Computed values

When the Ta-V-Pd compound TaVPd₁₀ (C2/m, #12) is calculated with PBEsol, the enthalpy of formation is -0.32 eV/atom.
We ran PET-MAD-S 1.6 (machine-learned potential) on the Nb-V compound Nb₅V (C2/m, #12) and found that its enthalpy of formation is 0.02 eV/atom.
When OsNaOCl₄ (C2/m, #12) is calculated with r²SCAN+D3(BJ), the enthalpy of formation is -1.15 eV/atom.
When the Pd-Ni-In-Bi compound PdNiIn₂Bi (P3m1, #156) is calculated with MACE-MPA-0 (machine-learned potential), the enthalpy of formation is -0.19 eV/atom.
We ran r2SCAN on Ba2Mg4SbAsBi2 (Cm) and found that its enthalpy of formation is -0.91 eV/atom.
We ran vdW-DF-C09 on strontium palladium bismuth antimonide (Sr₄Pd₈Bi₃Sb) (Fmm2, #42) (remark: doubtful: it includes the strain energy of another functional's geometry) and found that its enthalpy of formation is -0.64 eV/atom.
When Ba4HfRu3O12 (R-3m) is calculated with N12 (remark: doubtful: it includes the strain energy of another functional's geometry), the enthalpy of formation is -2.17 eV/atom.
We ran MACE-MPA-0 (machine-learned potential) on the Cr-Co-Rh compound CrCo₇Rh (Imm2, #44) and found that its enthalpy of formation is 0.06 eV/atom.
When the Ta-Cr compound Ta₇Cr₆ (R-3m, #166) is calculated with r²SCAN+rVV10, the enthalpy of formation is 0.08 eV/atom.
We ran vdW-DF2 on an ultrathin sheet of HfSeTe (P-3m1, #164) (1L nanosheet) (remark: doubtful: it includes the strain energy of another functional's geometry) and found that its enthalpy of formation is -0.96 eV/atom.
We ran SevenNet-0 (machine-learned potential) on scandium cobalt germanide (Sc₂Co₃Ge) (P6₃/mmc, #194) and found that its enthalpy of formation is -0.55 eV/atom.
When gadolinium nickelate (R-3c, #167) is calculated with PBEsol, the enthalpy of formation is -2.22 eV/atom.
We ran PBEsol on In₅AlP₂As₃Sb (Pm, #6) and found that its enthalpy of formation is -0.20 eV/atom.
We ran PBEsol on hafnium tungsten oxide (HfWO₄) (P4/nmm, #129) and found that its enthalpy of formation is -2.54 eV/atom.
When Sc₂SiS (R-3m, #166) is calculated with PBEsol, the enthalpy of formation is -1.35 eV/atom.
When potassium osmium ruthenium oxide (K₂OsRuO₆) (R-3m, #166) is calculated with PBEsol (remark: doubtful), the enthalpy of formation is -1.31 eV/atom.
We ran revTPSS on rubidium lithium iridium hydride (Rb₂LiIrH₆) (P-3m1, #164) (remark: doubtful: it includes the strain energy of another functional's geometry) and found that its enthalpy of formation is -0.38 eV/atom.
When RhGeTe (Pbca, #61) is calculated with PET-OMAD-S (machine-learned potential), the enthalpy of formation is -0.53 eV/atom.
When the Ru-Ir-Cu-Al compound RuIrCu₃Al₅ (Cm, #8) is calculated with r2SCAN, the enthalpy of formation is -0.47 eV/atom.
When Al₂GaIn₇P₈Sb₂ (Pm, #6) is calculated with MS0 (remark: doubtful: it includes the strain energy of another functional's geometry), the enthalpy of formation is -0.27 eV/atom.
When lanthanum gold germanide (LaAuGe) (P-6m2, #187) is calculated with PBEsol, the enthalpy of formation is -0.87 eV/atom.
When Pd₄Ni₄PtFeMn₂ (P1, #1) is calculated with r2SCAN, the enthalpy of formation is -0.24 eV/atom.
When tin silicide (Sn₅Si) (Cmc2₁, #36) is calculated with HSE06, the enthalpy of formation is 0.15 eV/atom.
We ran vdW-DF3-opt2 on the Ti-Pd compound TiPd₇ (I4/mmm, #139) (remark: doubtful: it includes the strain energy of another functional's geometry) and found that its enthalpy of formation is -0.38 eV/atom.